| Crystal | Space group | System | Method | Remark | Result |
|---|---|---|---|---|---|
| half-Heusler AlLiSi | - | conduction-band electrons | r2SCAN + SOC | The undoped crystal's own electrons and holes change the coefficient by 10 μV/K or more up to 10¹⁹ per cm³ at 600 K and up to 10²⁰ at 900 K, and the second set's often at heavier doping and lower temperature too. Those values, of which some even have their sign reversed, hang on the gap, and on giving electrons and holes the same relaxation time. r2SCAN usually makes a gap too narrow. HSE06 gives these bands a gap of 0.47 eV | Seebeck coefficient at 300 K (doping 1e+18 per cm³) -432 μV/K; Seebeck coefficient at 300 K (doping 1e+19 per cm³) -243 μV/K; Seebeck coefficient at 300 K (doping 1e+20 per cm³) -86 μV/K; Seebeck coefficient at 300 K (doping 1e+21 per cm³) -26 μV/K |
| rhombohedral neodymium aluminate | - | holes | r2SCAN + SOC | - | Seebeck coefficient at 300 K (doping 1e+18 per cm³) 717 μV/K; Seebeck coefficient at 300 K (doping 1e+19 per cm³) 519 μV/K; Seebeck coefficient at 300 K (doping 1e+20 per cm³) 323 μV/K; Seebeck coefficient at 300 K (doping 1e+21 per cm³) 147 μV/K |
| Bi2Si2O7 | C2/m | electrons | r2SCAN + SOC | - | Seebeck coefficient at 300 K (doping 1e+18 per cm³) -472 μV/K; Seebeck coefficient at 300 K (doping 1e+19 per cm³) -277 μV/K; Seebeck coefficient at 300 K (doping 1e+20 per cm³) -109 μV/K; Seebeck coefficient at 300 K (doping 1e+21 per cm³) -28 μV/K |
| Al3GaAs4 | #215 | holes | r2SCAN + SOC | - | Seebeck coefficient at 300 K (doping 1e+18 per cm³) 487 μV/K; Seebeck coefficient at 300 K (doping 1e+19 per cm³) 293 μV/K; Seebeck coefficient at 300 K (doping 1e+20 per cm³) 131 μV/K; Seebeck coefficient at 300 K (doping 1e+21 per cm³) 48 μV/K |
| CrAg6SiO8 | #141 | holes | HSE06 + SOC | - | Seebeck coefficient at 300 K (doping 1e+18 per cm³) 526 μV/K; Seebeck coefficient at 300 K (doping 1e+19 per cm³) 329 μV/K; Seebeck coefficient at 300 K (doping 1e+20 per cm³) 149 μV/K; Seebeck coefficient at 300 K (doping 1e+21 per cm³) 37 μV/K |
| Zn2SiSe4 | I-42m | holes | HSE06 + SOC | - | Seebeck coefficient at 300 K (doping 1e+18 per cm³) 659 μV/K; Seebeck coefficient at 300 K (doping 1e+19 per cm³) 462 μV/K; Seebeck coefficient at 300 K (doping 1e+20 per cm³) 272 μV/K; Seebeck coefficient at 300 K (doping 1e+21 per cm³) 120 μV/K |
| HfCuKS3 | #63 | conduction-band electrons | r2SCAN + SOC | The undoped crystal's own electrons and holes change the coefficient by 10 μV/K or more up to 10¹⁸ per cm³ at 900 K, and the second set's often at heavier doping and lower temperature too. Those values hang on the gap, and on giving electrons and holes the same relaxation time. r2SCAN usually makes a gap too narrow. HSE06 gives these bands a gap of 1.64 eV | Seebeck coefficient at 300 K (doping 1e+18 per cm³) -604 μV/K; Seebeck coefficient at 300 K (doping 1e+19 per cm³) -407 μV/K; Seebeck coefficient at 300 K (doping 1e+20 per cm³) -218 μV/K; Seebeck coefficient at 300 K (doping 1e+21 per cm³) -66 μV/K |
| Rb3Er(PO4)2 | P-3m1 | electrons | HSE06 hybrid DFT | - | Seebeck coefficient at 300 K (doping 1e+18 per cm³) -392 μV/K; Seebeck coefficient at 300 K (doping 1e+19 per cm³) -202 μV/K; Seebeck coefficient at 300 K (doping 1e+20 per cm³) -62 μV/K |
| AgTiVO5 | C2/c | electrons | r2SCAN + SOC | - | Seebeck coefficient at 300 K (doping 1e+18 per cm³) -522 μV/K; Seebeck coefficient at 300 K (doping 1e+19 per cm³) -327 μV/K; Seebeck coefficient at 300 K (doping 1e+20 per cm³) -160 μV/K; Seebeck coefficient at 300 K (doping 1e+21 per cm³) -60 μV/K |
| Rh2SrGe2 | #139 | conduction-band electrons | r2SCAN + SOC | The undoped crystal's own electrons and holes change the coefficient by 10 μV/K or more up to 10²¹ per cm³ at 300 K, up to 10²¹ at 600 K and up to 10²¹ at 900 K, and the second set's often at heavier doping and lower temperature too. Those values hang on the overlap, and on giving electrons and holes the same relaxation time | Seebeck coefficient at 300 K (doping 1e+18 per cm³) -1 μV/K; Seebeck coefficient at 300 K (doping 1e+19 per cm³) -1 μV/K; Seebeck coefficient at 300 K (doping 1e+20 per cm³) -1 μV/K; Seebeck coefficient at 300 K (doping 1e+21 per cm³) 0 μV/K |
| chalcopyrite SnBeAs2 | #122 | conduction-band electrons | HSE06 + SOC | - | Seebeck coefficient at 300 K (doping 1e+18 per cm³) -443 μV/K; Seebeck coefficient at 300 K (doping 1e+19 per cm³) -250 μV/K; Seebeck coefficient at 300 K (doping 1e+20 per cm³) -94 μV/K; Seebeck coefficient at 300 K (doping 1e+21 per cm³) -52 μV/K |
| Na2LiAlH6 | Fm-3m | holes | r2SCAN + SOC | - | Seebeck coefficient at 300 K (doping 1e+18 per cm³) 564 μV/K; Seebeck coefficient at 300 K (doping 1e+19 per cm³) 367 μV/K; Seebeck coefficient at 300 K (doping 1e+20 per cm³) 181 μV/K; Seebeck coefficient at 300 K (doping 1e+21 per cm³) 55 μV/K |
| Sr3Ga3Ge2TaO14 | #150 | holes | HSE06 + SOC | - | Seebeck coefficient at 300 K (doping 1e+18 per cm³) 742 μV/K; Seebeck coefficient at 300 K (doping 1e+19 per cm³) 544 μV/K; Seebeck coefficient at 300 K (doping 1e+20 per cm³) 348 μV/K; Seebeck coefficient at 300 K (doping 1e+21 per cm³) 158 μV/K |
| InAuO2 | #166 | conduction-band electrons | HSE06 + SOC | - | Seebeck coefficient at 300 K (doping 1e+18 per cm³) -387 μV/K; Seebeck coefficient at 300 K (doping 1e+19 per cm³) -198 μV/K; Seebeck coefficient at 300 K (doping 1e+20 per cm³) -61 μV/K |
| Mg6Bi2PN | Fm-3m | holes | r2SCAN + SOC | The undoped crystal's own electrons and holes change the coefficient by 10 μV/K or more up to 10¹⁸ per cm³ at 600 K and up to 10¹⁹ at 900 K, and the second set's often at heavier doping and lower temperature too. Those values hang on the gap, and on giving electrons and holes the same relaxation time. r2SCAN usually makes a gap too narrow. HSE06 gives these bands a gap of 0.61 eV | Seebeck coefficient at 300 K (doping 1e+18 per cm³) 379 μV/K; Seebeck coefficient at 300 K (doping 1e+19 per cm³) 192 μV/K; Seebeck coefficient at 300 K (doping 1e+20 per cm³) 64 μV/K; Seebeck coefficient at 300 K (doping 1e+21 per cm³) 41 μV/K |
| HfMgF6 | #148 | holes | HSE06 + SOC | The holes are so heavy that they may hop rather than move in bands, which the calculation assumes | Seebeck coefficient at 300 K (doping 1e+18 per cm³) 838 μV/K; Seebeck coefficient at 300 K (doping 1e+19 per cm³) 640 μV/K; Seebeck coefficient at 300 K (doping 1e+20 per cm³) 442 μV/K; Seebeck coefficient at 300 K (doping 1e+21 per cm³) 246 μV/K |